First-principles data

crystal & system & functional & remark & result \\
\hline
α-cristobalite SiO2(101) with 4.9 single silanols per nm² & C atom (in C4H11O2Si; bonded to 3 H and O) of the adsorbed product of the step O-Si(nPr)(OMe)2* + H2O → O-Si(nPr)(OH)(OMe)* + MeOH (earlier: Si(nPr)(OMe)3 binds at O-H and loses OMe as MeOH), coverage 0.61 per nm² & PBEsol ΔSCF on r2SCAN+rVV10 geometries & its lab check passed, but had no case like this; the product may have lower forms & binding energy E$_{b}$ of the carbon 1s level with respect to the vacuum level of the surface without adsorbates (calibrated to one measured line) 291.98 eV \\
(2×2)-O/Ru(0001) (0.25 ML, hcp hollow) & C atom (bonded to 3 H and C) of intact adsorbed butanal, adsorption density 0.99 nm⁻² & RPBE ΔSCF on r2SCAN+rVV10 geometries & its lab check passed, but had no case like this & C 1s core-level binding energy (CLBE, Fermi-level reference, aligned to one measured peak) 284.61 eV \\